Calculated properties

Task: estimate the HSE06 with spin–orbit coupling result for holes in the valence band of ZnSb2 (#14).
Answer: Seebeck coefficient α for a doping density of 1e+18/cm³ at 300 K 443 μV/K, Seebeck coefficient α for a doping density of 1e+19/cm³ at 300 K 248 μV/K, Seebeck coefficient α for a doping density of 1e+20/cm³ at 300 K 80 μV/K and Seebeck coefficient α for a doping density of 1e+21/cm³ at 300 K 15 μV/K

Task: estimate the r²SCAN with spin–orbit coupling result for n-type carriers in MgAu2O4 (#88).
Answer: Seebeck coefficient α for a doping density of 1e+18/cm³ at 300 K -682 μV/K, Seebeck coefficient α for a doping density of 1e+19/cm³ at 300 K -484 μV/K, Seebeck coefficient α for a doping density of 1e+20/cm³ at 300 K -290 μV/K and Seebeck coefficient α for a doping density of 1e+21/cm³ at 300 K -124 μV/K

Q: What does r²SCAN+U with spin–orbit coupling give for holes in Ba2NiPtO6 (P-3m1) (remark: The undoped crystal's own electrons and holes change the coefficient by 10 μV/K or more up to 10¹⁹ per cm³ at 900 K, and the second set's often at heavier doping and lower temperature too. Those values, of which some even have their sign reversed, hang on the gap, and on giving electrons and holes the same relaxation time. HSE06 gives these bands a gap of 2.47 eV; The holes are so heavy that they may hop rather than move in bands, which the calculation assumes)?
A: The Seebeck coefficient α for a doping density of 1e+18/cm³ at 300 K is 764 μV/K, the Seebeck coefficient α for a doping density of 1e+19/cm³ at 300 K is 565 μV/K, the Seebeck coefficient α for a doping density of 1e+20/cm³ at 300 K is 369 μV/K and the Seebeck coefficient α for a doping density of 1e+21/cm³ at 300 K is 186 μV/K.

Q: What does HSE06 with spin–orbit coupling give for n-type carriers in MgTiTeO6 (#163)?
A: The Seebeck coefficient α for a doping density of 1e+18/cm³ at 300 K is -526 μV/K, the Seebeck coefficient α for a doping density of 1e+19/cm³ at 300 K is -330 μV/K, the Seebeck coefficient α for a doping density of 1e+20/cm³ at 300 K is -152 μV/K and the Seebeck coefficient α for a doping density of 1e+21/cm³ at 300 K is -51 μV/K.

Q: What does r²SCAN with spin–orbit coupling give for electrons in Al2S3 (R-3c)?
A: The Seebeck coefficient α for a doping density of 1e+18/cm³ at 300 K is -461 μV/K, the Seebeck coefficient α for a doping density of 1e+19/cm³ at 300 K is -266 μV/K, the Seebeck coefficient α for a doping density of 1e+20/cm³ at 300 K is -100 μV/K and the Seebeck coefficient α for a doping density of 1e+21/cm³ at 300 K is -30 μV/K.

Q: What does r²SCAN with spin–orbit coupling give for holes in the valence band of MgGa2SnN4 (#121)?
A: The Seebeck coefficient α for a doping density of 1e+18/cm³ at 300 K is 649 μV/K, the Seebeck coefficient α for a doping density of 1e+19/cm³ at 300 K is 451 μV/K, the Seebeck coefficient α for a doping density of 1e+20/cm³ at 300 K is 261 μV/K and the Seebeck coefficient α for a doping density of 1e+21/cm³ at 300 K is 102 μV/K.

Q: What does r²SCAN with spin–orbit coupling give for holes in the valence band of Ba4BiAsO (#107) (remark: The undoped crystal's own electrons and holes change the coefficient by 10 μV/K or more up to 10¹⁸ per cm³ at 600 K and up to 10¹⁹ at 900 K, and the second set's often at heavier doping and lower temperature too. Those values hang on the gap, and on giving electrons and holes the same relaxation time. r2SCAN usually makes a gap too narrow. HSE06 gives these bands a gap of 0.70 eV)?
A: The Seebeck coefficient α for a doping density of 1e+18/cm³ at 300 K is 358 μV/K, the Seebeck coefficient α for a doping density of 1e+19/cm³ at 300 K is 176 μV/K, the Seebeck coefficient α for a doping density of 1e+20/cm³ at 300 K is 60 μV/K and the Seebeck coefficient α for a doping density of 1e+21/cm³ at 300 K is 19 μV/K.

Task: estimate the r²SCAN with spin–orbit coupling result for n-type carriers in CuAu-ordered In0.5Ga0.5P.
Answer: Seebeck coefficient α for a doping density of 1e+18/cm³ at 300 K -227 μV/K, Seebeck coefficient α for a doping density of 1e+19/cm³ at 300 K -106 μV/K and Seebeck coefficient α for a doping density of 1e+20/cm³ at 300 K -59 μV/K

Task: estimate the r²SCAN with spin–orbit coupling result for n-type carriers in La3SbN2 (#59) (remark: The undoped crystal's own electrons and holes change the coefficient by 10 μV/K or more up to 10¹⁸ per cm³ at 300 K, up to 10¹⁹ at 600 K and up to 10²⁰ at 900 K, and the second set's often at heavier doping and lower temperature too. Those values, of which some even have their sign reversed, hang on the gap, and on giving electrons and holes the same relaxation time. r2SCAN usually makes a gap too narrow. HSE06 gives these bands a gap of 0.25 eV).
Answer: Seebeck coefficient α for a doping density of 1e+18/cm³ at 300 K -248 μV/K, Seebeck coefficient α for a doping density of 1e+19/cm³ at 300 K -174 μV/K and Seebeck coefficient α for a doping density of 1e+20/cm³ at 300 K -54 μV/K

Task: estimate the HSE06 with spin–orbit coupling result for holes in the valence band of alpha-gold monoselenide.
Answer: Seebeck coefficient α for a doping density of 1e+18/cm³ at 300 K -17 μV/K, Seebeck coefficient α for a doping density of 1e+19/cm³ at 300 K -17 μV/K, Seebeck coefficient α for a doping density of 1e+20/cm³ at 300 K -16 μV/K and Seebeck coefficient α for a doping density of 1e+21/cm³ at 300 K 16 μV/K

Task: estimate the r²SCAN with spin–orbit coupling result for n-type carriers in BaMgSnSb2 (#36) (remark: The undoped crystal's own electrons and holes change the coefficient by 10 μV/K or more up to 10²⁰ per cm³ at 300 K, up to 10²⁰ at 600 K and up to 10²⁰ at 900 K, and the second set's often at heavier doping and lower temperature too. Those values hang on the overlap, and on giving electrons and holes the same relaxation time. r2SCAN can close a real gap. HSE06 gives these bands no gap).
Answer: Seebeck coefficient α for a doping density of 1e+18/cm³ at 300 K -4 μV/K, Seebeck coefficient α for a doping density of 1e+19/cm³ at 300 K -5 μV/K, Seebeck coefficient α for a doping density of 1e+20/cm³ at 300 K -7 μV/K and Seebeck coefficient α for a doping density of 1e+21/cm³ at 300 K -15 μV/K

Q: What does r²SCAN with spin–orbit coupling give for holes in the valence band of zinc tantalate (ZnTa2O6) (#12)?
A: The Seebeck coefficient α for a doping density of 1e+18/cm³ at 300 K is 691 μV/K, the Seebeck coefficient α for a doping density of 1e+19/cm³ at 300 K is 493 μV/K, the Seebeck coefficient α for a doping density of 1e+20/cm³ at 300 K is 297 μV/K and the Seebeck coefficient α for a doping density of 1e+21/cm³ at 300 K is 117 μV/K.

Task: estimate the r²SCAN with spin–orbit coupling result for n-type carriers in scandium orthotantalate (ScTaO4) (#30).
Answer: Seebeck coefficient α for a doping density of 1e+18/cm³ at 300 K -579 μV/K, Seebeck coefficient α for a doping density of 1e+19/cm³ at 300 K -381 μV/K, Seebeck coefficient α for a doping density of 1e+20/cm³ at 300 K -194 μV/K and Seebeck coefficient α for a doping density of 1e+21/cm³ at 300 K -79 μV/K

Q: What does HSE06 with spin–orbit coupling give for holes in Sc4Se5S (C2/m)?
A: The Seebeck coefficient α for a doping density of 1e+18/cm³ at 300 K is 446 μV/K, the Seebeck coefficient α for a doping density of 1e+19/cm³ at 300 K is 258 μV/K, the Seebeck coefficient α for a doping density of 1e+20/cm³ at 300 K is 109 μV/K and the Seebeck coefficient α for a doping density of 1e+21/cm³ at 300 K is 37 μV/K.

Q: What does r²SCAN with spin–orbit coupling give for n-type carriers in InSiP3 (#62) (remark: The undoped crystal's own electrons and holes change the coefficient by 10 μV/K or more up to 10¹⁸ per cm³ at 300 K, up to 10¹⁹ at 600 K and up to 10²⁰ at 900 K, and the second set's often at heavier doping and lower temperature too. Those values hang on the gap, and on giving electrons and holes the same relaxation time. r2SCAN usually makes a gap too narrow. HSE06 gives these bands a gap of 0.50 eV)?
A: The Seebeck coefficient α for a doping density of 1e+18/cm³ at 300 K is -292 μV/K, the Seebeck coefficient α for a doping density of 1e+19/cm³ at 300 K is -260 μV/K, the Seebeck coefficient α for a doping density of 1e+20/cm³ at 300 K is -113 μV/K and the Seebeck coefficient α for a doping density of 1e+21/cm³ at 300 K is -39 μV/K.

Task: estimate the r²SCAN with spin–orbit coupling result for holes in the valence band of Sr2SnSe3 (#71).
Answer: Seebeck coefficient α for a doping density of 1e+18/cm³ at 300 K 621 μV/K, Seebeck coefficient α for a doping density of 1e+19/cm³ at 300 K 423 μV/K, Seebeck coefficient α for a doping density of 1e+20/cm³ at 300 K 228 μV/K and Seebeck coefficient α for a doping density of 1e+21/cm³ at 300 K 51 μV/K

Q: What does r²SCAN with spin–orbit coupling give for holes in the valence band of bismuth indate (BiInO3) (#54)?
A: The Seebeck coefficient α for a doping density of 1e+18/cm³ at 300 K is 694 μV/K, the Seebeck coefficient α for a doping density of 1e+19/cm³ at 300 K is 497 μV/K, the Seebeck coefficient α for a doping density of 1e+20/cm³ at 300 K is 305 μV/K and the Seebeck coefficient α for a doping density of 1e+21/cm³ at 300 K is 140 μV/K.

Q: What does HSE06 with spin–orbit coupling give for holes in the valence band of Ba3Ti3O6(BO3)2 (#189) (remark: The holes are so heavy that they may hop rather than move in bands, which the calculation assumes)?
A: The Seebeck coefficient α for a doping density of 1e+18/cm³ at 300 K is 751 μV/K, the Seebeck coefficient α for a doping density of 1e+19/cm³ at 300 K is 553 μV/K, the Seebeck coefficient α for a doping density of 1e+20/cm³ at 300 K is 356 μV/K and the Seebeck coefficient α for a doping density of 1e+21/cm³ at 300 K is 166 μV/K.

Q: What does HSE06 with spin–orbit coupling give for holes in the valence band of BaSn3O4 (#190)?
A: The Seebeck coefficient α for a doping density of 1e+18/cm³ at 300 K is 562 μV/K, the Seebeck coefficient α for a doping density of 1e+19/cm³ at 300 K is 365 μV/K, the Seebeck coefficient α for a doping density of 1e+20/cm³ at 300 K is 176 μV/K and the Seebeck coefficient α for a doping density of 1e+21/cm³ at 300 K is 46 μV/K.

Q: What does r²SCAN with spin–orbit coupling give for n-type carriers in β-copper monoiodide (#164)?
A: The Seebeck coefficient α for a doping density of 1e+18/cm³ at 300 K is -319 μV/K, the Seebeck coefficient α for a doping density of 1e+19/cm³ at 300 K is -141 μV/K and the Seebeck coefficient α for a doping density of 1e+20/cm³ at 300 K is -39 μV/K.

Task: estimate the r²SCAN with spin–orbit coupling result for holes in the valence band of silver bismuth tungstate (AgBiW2O8) (#12) (remark: The holes are so heavy that they may hop rather than move in bands, which the calculation assumes).
Answer: Seebeck coefficient α for a doping density of 1e+18/cm³ at 300 K 717 μV/K, Seebeck coefficient α for a doping density of 1e+19/cm³ at 300 K 518 μV/K, Seebeck coefficient α for a doping density of 1e+20/cm³ at 300 K 321 μV/K and Seebeck coefficient α for a doping density of 1e+21/cm³ at 300 K 126 μV/K

Task: estimate the r²SCAN with spin–orbit coupling result for electrons in PbReO4Cl (Pmn21).
Answer: Seebeck coefficient α for a doping density of 1e+18/cm³ at 300 K -707 μV/K, Seebeck coefficient α for a doping density of 1e+19/cm³ at 300 K -509 μV/K, Seebeck coefficient α for a doping density of 1e+20/cm³ at 300 K -311 μV/K and Seebeck coefficient α for a doping density of 1e+21/cm³ at 300 K -116 μV/K

Q: What does HSE06 with spin–orbit coupling give for holes in the valence band of selenium disulphide (SeS2) (#1)?
A: The Seebeck coefficient α for a doping density of 1e+18/cm³ at 300 K is 617 μV/K, the Seebeck coefficient α for a doping density of 1e+19/cm³ at 300 K is 420 μV/K, the Seebeck coefficient α for a doping density of 1e+20/cm³ at 300 K is 229 μV/K and the Seebeck coefficient α for a doping density of 1e+21/cm³ at 300 K is 71 μV/K.

Task: estimate the r²SCAN with spin–orbit coupling result for holes in the valence band of barium hexafluorophosphate (Ba(PF6)2) (#115) (remark: The holes are so heavy that they may hop rather than move in bands, which the calculation assumes).
Answer: Seebeck coefficient α for a doping density of 1e+18/cm³ at 300 K 817 μV/K, Seebeck coefficient α for a doping density of 1e+19/cm³ at 300 K 618 μV/K, Seebeck coefficient α for a doping density of 1e+20/cm³ at 300 K 420 μV/K and Seebeck coefficient α for a doping density of 1e+21/cm³ at 300 K 220 μV/K

Q: What does HSE06 with spin–orbit coupling give for n-type carriers in Mg3CrN4 (#31)?
A: The Seebeck coefficient α for a doping density of 1e+18/cm³ at 300 K is -720 μV/K, the Seebeck coefficient α for a doping density of 1e+19/cm³ at 300 K is -522 μV/K, the Seebeck coefficient α for a doping density of 1e+20/cm³ at 300 K is -326 μV/K and the Seebeck coefficient α for a doping density of 1e+21/cm³ at 300 K is -143 μV/K.

Task: estimate the HSE06 with spin–orbit coupling result for holes in the valence band of half-Heusler titanium cobalt antimonide (#216).
Answer: Seebeck coefficient α for a doping density of 1e+18/cm³ at 300 K 639 μV/K, Seebeck coefficient α for a doping density of 1e+19/cm³ at 300 K 442 μV/K, Seebeck coefficient α for a doping density of 1e+20/cm³ at 300 K 250 μV/K and Seebeck coefficient α for a doping density of 1e+21/cm³ at 300 K 89 μV/K

Q: What does r²SCAN with spin–orbit coupling give for electrons in BaZnOS (Cmcm)?
A: The Seebeck coefficient α for a doping density of 1e+18/cm³ at 300 K is -408 μV/K, the Seebeck coefficient α for a doping density of 1e+19/cm³ at 300 K is -217 μV/K and the Seebeck coefficient α for a doping density of 1e+20/cm³ at 300 K is -72 μV/K.

Task: estimate the HSE06 with spin–orbit coupling result for n-type carriers in RbPbPS4 (#19).
Answer: Seebeck coefficient α for a doping density of 1e+18/cm³ at 300 K -553 μV/K, Seebeck coefficient α for a doping density of 1e+19/cm³ at 300 K -355 μV/K, Seebeck coefficient α for a doping density of 1e+20/cm³ at 300 K -161 μV/K and Seebeck coefficient α for a doping density of 1e+21/cm³ at 300 K -48 μV/K

Task: estimate the HSE06 with spin–orbit coupling result for holes in the valence band of strontium pyrotantalate (Sr2Ta2O7) (#227).
Answer: Seebeck coefficient α for a doping density of 1e+18/cm³ at 300 K 665 μV/K, Seebeck coefficient α for a doping density of 1e+19/cm³ at 300 K 467 μV/K, Seebeck coefficient α for a doping density of 1e+20/cm³ at 300 K 274 μV/K and Seebeck coefficient α for a doping density of 1e+21/cm³ at 300 K 109 μV/K

Task: estimate the r²SCAN with spin–orbit coupling result for holes in the valence band of AgCN4H4 (#2).
Answer: Seebeck coefficient α for a doping density of 1e+18/cm³ at 300 K 602 μV/K, Seebeck coefficient α for a doping density of 1e+19/cm³ at 300 K 404 μV/K, Seebeck coefficient α for a doping density of 1e+20/cm³ at 300 K 211 μV/K and Seebeck coefficient α for a doping density of 1e+21/cm³ at 300 K 58 μV/K

Q: What does r²SCAN with spin–orbit coupling give for n-type carriers in cubic zinc fluorozirconate (remark: The electrons are so heavy that they may hop rather than move in bands, which the calculation assumes)?
A: The Seebeck coefficient α for a doping density of 1e+18/cm³ at 300 K is -867 μV/K, the Seebeck coefficient α for a doping density of 1e+19/cm³ at 300 K is -669 μV/K, the Seebeck coefficient α for a doping density of 1e+20/cm³ at 300 K is -470 μV/K and the Seebeck coefficient α for a doping density of 1e+21/cm³ at 300 K is -271 μV/K.

Q: What does r²SCAN with spin–orbit coupling give for holes in the valence band of Mg2HgZn2Se5 (#119)?
A: The Seebeck coefficient α for a doping density of 1e+18/cm³ at 300 K is 528 μV/K, the Seebeck coefficient α for a doping density of 1e+19/cm³ at 300 K is 336 μV/K, the Seebeck coefficient α for a doping density of 1e+20/cm³ at 300 K is 173 μV/K and the Seebeck coefficient α for a doping density of 1e+21/cm³ at 300 K is 49 μV/K.